Within HSE06, Ni incorporated on the Zr sublattice in rhombohedral PZT 50/50 in R3m, rhombohedral (remark: this charge state isn't settled) is found to have a shortest Ni–O separation, defect charge -3 of 2.00 Å, a magnitude of the Ni displacement from its lattice site for defect charge -3 of 0.13 Å, a shortest Ni–O separation, defect charge -4 of 1.82 Å and a magnitude of the Ni displacement from its lattice site for defect charge -4 of 1.19 Å.

Within r2SCAN, Ni incorporated on the Nb sublattice in B-niobium pentoxide in C2/c, monoclinic (remark: this charge state isn't settled) is found to have a shortest Ni–O separation, defect charge +2 of 1.81 Å, a magnitude of the Ni displacement from its lattice site for defect charge +2 of 0.53 Å, a shortest Ni–O separation, defect charge +1 of 1.82 Å, a magnitude of the Ni displacement from its lattice site for defect charge +1 of 0.40 Å, a shortest Ni–O separation, defect charge 0 of 1.81 Å and a magnitude of the Ni displacement from its lattice site for defect charge 0 of 0.28 Å.

Ni incorporated on the Te sublattice in alpha-tellurium dioxide was studied in HSE06 (remark: this charge state isn't settled), where its shortest Ni–O separation, defect charge 0 equals 1.93 Å and its magnitude of the Ni displacement from its lattice site for defect charge 0 equals 0.21 Å.